Calculated properties

DFT (r2SCAN) gives BaMgPdGe₂ (I-4m2) a distance between nearest germanium atoms of 2.62 Å, a first-neighbor distance r(Mg–Ge) of 2.68 Å, a first-neighbor distance r(Pd–Ge) of 2.68 Å and a first-neighbor distance r(Ba–Ge) of 3.44 Å.

DFT (r2SCAN) gives ScAu₄In (Cmmm) an average Bader charge of Sc of 1.69 e, an average Bader charge of Au of -0.64 e and an average Bader charge of In of 0.87 e.

r2SCAN+rVV10 predicts that C6H7ClCoN2O3 (P21/c) has a formation energy from the elements of -0.43 eV per atom.

r2SCAN+rVV10 predicts that Tl₂TcBr₆ (Fm-3m) has a first-neighbor distance r(Tc–Br) of 2.51 Å and a first-neighbor distance r(Tl–Br) of 3.62 Å.

DFT (r2SCAN) predicts that CuTaSe3 (Pnma) has a shear modulus G of 24.6 GPa, a Young's modulus of elasticity of 62.3 GPa, a Poisson's ratio ν of 0.27, a density of 7.12 g/cm^3, a K of 42.7 GPa and an elastic anisotropy (universal index) of 0.82.

r2SCAN+rVV10 predicts that Y₈GeAs₃Te₃ (R-3m) has a bare intraband plasma frequency ħω_p of 2.85 eV, a lowest unscreened intraband plasma energy over electric-field directions of 2.33 eV, a lowest plasmon frequency of 15.58 eV, a solar-weighted absorptance of an optically thick sample of 63 %, a daylight transmittance of a 10 nm film of 55 % and an energy width ΔE of the hyperbolic window of 0.00 eV.

r2SCAN+rVV10 predicts that Ba₂Pd₄SnBi₃ (P-4m2) has a main component V_zz of the EFG tensor at Ba of -1.65 ×10²¹ V/m², an asymmetry parameter of the electric field gradient at Ba of 0.36, a magnitude of e²qQ/h at the Ba site of 9.39 MHz, a Ba NQR frequency ν_NQR (highest line) of 4.79 MHz, a main component V_zz of the EFG tensor at Sn of -15.6 ×10²¹ V/m² and an asymmetry parameter of the electric field gradient at Sn of 0.00.

DFT (r2SCAN) predicts that BaInGe (P6₃/mmc) has a mean ε2 over 800–2500 nm (interband only, no Drude term) of 14.

r2SCAN+U+rVV10 gives Na₃Li₃MnI₈ (R-3m) a net magnetic moment μ of 0.00 μB/atom.

r2SCAN+rVV10 shifted to the HSE06 gap gives C₈H₂₆O₄Pt₂ (P-1) a real part of the refractive index at 589 nm with the electric field 41° off the b axis of 1.75, a refractive index at 43° from [001] at a wavelength of 589 nm of 1.76 and a principal refractive index at 589 nm (22° from a) of 1.77.

DFT (r2SCAN) gives ZrCo₆Ga₅ (Cmmm) an atomic volume of 12.4 Å3/atom.

DFT (r2SCAN) gives La₂Cu₄GaSi₃ (P-4m2) a real part of the dielectric function at 633 nm of 1.5 and an imaginary dielectric function ε_2(633 nm) of 17.

r2SCAN+rVV10 shifted to the HSE06 gap predicts that C₁₁H₁₄Cl₂O (P2₁) has a direct-transition absorption onset at α = 1 × 10⁴ cm⁻¹ of 4.69 eV, a calculated E_onset − E_g of 0.05 eV, a direct-transition absorption onset at α = 10 × 10⁴ cm⁻¹ of 5.09 eV, a direct absorption coefficient at 589 nm of 0.00 per μm and an ideal solar cell efficiency for a 0.5 μm thick absorber with direct absorption only of 0.0 %.

hybrid DFT (HSE06) gives Rb2RaBr4 (I-42d) a calculated min. direct gap of 5.41 eV, a calculated E_g (with SOC) of 5.24 eV and a calculated direct gap E_g,dir with spin-orbit coupling included of 5.24 eV.

DFT (r2SCAN) predicts that CaEu₄F₁₀ (Immm) has an effective mass of electrons of 0.53 m₀.

DFT (r2SCAN) gives Rb₂Bi₂(SeO₃)₃F₂ (Cm) a single-crystal elastic constant C46 of -0.3 GPa.